Calculated properties

[HSE06 with spin–orbit coupling] Mg2Ir5SiB2 in P4/mbm, n-type carriers: Seebeck coefficient at 900 K and a carrier concentration of 1e+18 cm⁻³ = 10 μV K⁻¹, Seebeck coefficient at 900 K and a carrier concentration of 1e+19 cm⁻³ = 10 μV K⁻¹, Seebeck coefficient at 900 K and a carrier concentration of 1e+20 cm⁻³ = 10 μV K⁻¹, Seebeck coefficient at 900 K and a carrier concentration of 1e+21 cm⁻³ = 14 μV K⁻¹
[HSE06 with spin–orbit coupling] Na3RhCl6 in P-31c, electrons: Seebeck coefficient at 900 K and a carrier concentration of 1e+18 cm⁻³ = -788 μV K⁻¹, Seebeck coefficient at 900 K and a carrier concentration of 1e+19 cm⁻³ = -589 μV K⁻¹, Seebeck coefficient at 900 K and a carrier concentration of 1e+20 cm⁻³ = -391 μV K⁻¹, Seebeck coefficient at 900 K and a carrier concentration of 1e+21 cm⁻³ = -191 μV K⁻¹
[HSE06 with spin–orbit coupling] Mg4Se3S in Pm-3m, p-type conduction: Seebeck coefficient at 900 K and a carrier concentration of 1e+18 cm⁻³ = 742 μV K⁻¹, Seebeck coefficient at 900 K and a carrier concentration of 1e+19 cm⁻³ = 544 μV K⁻¹, Seebeck coefficient at 900 K and a carrier concentration of 1e+20 cm⁻³ = 349 μV K⁻¹, Seebeck coefficient at 900 K and a carrier concentration of 1e+21 cm⁻³ = 176 μV K⁻¹
[HSE06 with spin–orbit coupling] SnH5C2PO3 in Cc, n-type carriers: Seebeck coefficient at 900 K and a carrier concentration of 1e+18 cm⁻³ = -664 μV K⁻¹, Seebeck coefficient at 900 K and a carrier concentration of 1e+19 cm⁻³ = -466 μV K⁻¹, Seebeck coefficient at 900 K and a carrier concentration of 1e+20 cm⁻³ = -268 μV K⁻¹, Seebeck coefficient at 900 K and a carrier concentration of 1e+21 cm⁻³ = -79 μV K⁻¹
[hybrid DFT (HSE06)] KPrTe2 in R-3m, holes: Seebeck coefficient at 900 K and a carrier concentration of 1e+18 cm⁻³ = 656 μV K⁻¹, Seebeck coefficient at 900 K and a carrier concentration of 1e+19 cm⁻³ = 458 μV K⁻¹, Seebeck coefficient at 900 K and a carrier concentration of 1e+20 cm⁻³ = 266 μV K⁻¹, Seebeck coefficient at 900 K and a carrier concentration of 1e+21 cm⁻³ = 113 μV K⁻¹
[r²SCAN with spin–orbit coupling] actinium(III) bromide in P6_3/m, p-type conduction: Seebeck coefficient at 900 K and a carrier concentration of 1e+18 cm⁻³ = 756 μV K⁻¹, Seebeck coefficient at 900 K and a carrier concentration of 1e+19 cm⁻³ = 558 μV K⁻¹, Seebeck coefficient at 900 K and a carrier concentration of 1e+20 cm⁻³ = 360 μV K⁻¹, Seebeck coefficient at 900 K and a carrier concentration of 1e+21 cm⁻³ = 168 μV K⁻¹
[HSE06 with spin–orbit coupling] La(CN2)F in Cmcm, n-type carriers: Seebeck coefficient at 900 K and a carrier concentration of 1e+18 cm⁻³ = -604 μV K⁻¹, Seebeck coefficient at 900 K and a carrier concentration of 1e+19 cm⁻³ = -407 μV K⁻¹, Seebeck coefficient at 900 K and a carrier concentration of 1e+20 cm⁻³ = -217 μV K⁻¹, Seebeck coefficient at 900 K and a carrier concentration of 1e+21 cm⁻³ = -73 μV K⁻¹
[hybrid DFT (HSE06)] pyrochlore terbium titanate, p-type conduction: Seebeck coefficient at 900 K and a carrier concentration of 1e+18 cm⁻³ = 810 μV K⁻¹, Seebeck coefficient at 900 K and a carrier concentration of 1e+19 cm⁻³ = 611 μV K⁻¹, Seebeck coefficient at 900 K and a carrier concentration of 1e+20 cm⁻³ = 413 μV K⁻¹, Seebeck coefficient at 900 K and a carrier concentration of 1e+21 cm⁻³ = 214 μV K⁻¹
[HSE06 with spin–orbit coupling] RbAuTe in Pmma, p-type conduction: Seebeck coefficient at 900 K and a carrier concentration of 1e+18 cm⁻³ = 661 μV K⁻¹, Seebeck coefficient at 900 K and a carrier concentration of 1e+19 cm⁻³ = 464 μV K⁻¹, Seebeck coefficient at 900 K and a carrier concentration of 1e+20 cm⁻³ = 267 μV K⁻¹, Seebeck coefficient at 900 K and a carrier concentration of 1e+21 cm⁻³ = 83 μV K⁻¹
[HSE06 with spin–orbit coupling] SrCaSn2Te4 in P2/m, p-type conduction: Seebeck coefficient at 900 K and a carrier concentration of 1e+18 cm⁻³ = 533 μV K⁻¹, Seebeck coefficient at 900 K and a carrier concentration of 1e+19 cm⁻³ = 341 μV K⁻¹, Seebeck coefficient at 900 K and a carrier concentration of 1e+20 cm⁻³ = 184 μV K⁻¹, Seebeck coefficient at 900 K and a carrier concentration of 1e+21 cm⁻³ = 79 μV K⁻¹
[r²SCAN with spin–orbit coupling] gamma-TeO2 in P212121, electrons: Seebeck coefficient at 900 K and a carrier concentration of 1e+18 cm⁻³ = -689 μV K⁻¹, Seebeck coefficient at 900 K and a carrier concentration of 1e+19 cm⁻³ = -491 μV K⁻¹, Seebeck coefficient at 900 K and a carrier concentration of 1e+20 cm⁻³ = -297 μV K⁻¹, Seebeck coefficient at 900 K and a carrier concentration of 1e+21 cm⁻³ = -126 μV K⁻¹
[HSE06 with spin–orbit coupling] Rb3ScCl6 in Fm-3m, p-type conduction: Seebeck coefficient at 900 K and a carrier concentration of 1e+18 cm⁻³ = 832 μV K⁻¹, Seebeck coefficient at 900 K and a carrier concentration of 1e+19 cm⁻³ = 633 μV K⁻¹, Seebeck coefficient at 900 K and a carrier concentration of 1e+20 cm⁻³ = 435 μV K⁻¹, Seebeck coefficient at 900 K and a carrier concentration of 1e+21 cm⁻³ = 236 μV K⁻¹